Computed values

* amorphous InGaZnO4 (cooled at 270 K/ps), In atom (bonded to 6 O; 3.80 Å from the defect) at an O vacancy (charge +2; the missing O was bonded to 1 In, 2 Ga and 1 Zn; nearest metals Ga at 2.1 Å, In at 2.2 Å, Ga at 2.3 Å, Zn at 2.4 Å and Ga at 3.6 Å): HSE06 on r2SCAN geometries (remark: such values missed their lab check, which had only other elements; a learned potential made the glass) ¹¹⁵In quadrupolar coupling constant C_Q -273 MHz